Computed values

Compound, Symmetry, Case, Functional, Remark, Volume per atom [Å^3/atom]
Hf2TiMoN2, Amm2, -, HSE, -, 13.6
Sn3HgSTe3, R3m, -, LDA, -, 27.4
C15 LaFe2, Fd-3m, -, r²SCAN, -, 18.0
InGaSTe, P3m1, -, rev-vdW-DF2, -, 28.7
Sc2MnCuSi4, Amm2, +2.4% biaxial strain in the (001) plane, r²SCAN, -, 14.9
CuCoRhF6, P312, -, r²SCAN, "doubtful: the run may have ended in a false, metastable or unconverged electronic or spin state", 11.8
Ta2WCo9, R3m, +1.5% biaxial strain in the (10-10) plane, EAM (force field), -, 12.4
In3Al4AsBi6, R3m, +1.6% uniaxial strain along [0001], GAM, -, 37.3
TaAg, P4/mmm, -, HSE, -, 17.4
FeNi9Zn2, P4/mmm, -1% biaxial strain in the (001) plane, GGA-PBEsol, -, 10.7
Hg5CdS3Se3, P3m1, -, Stillinger-Weber (force field), -, 26.5
TiPt3Zn2, P4/mmm, -, GGA-PBEsol, -, 14.3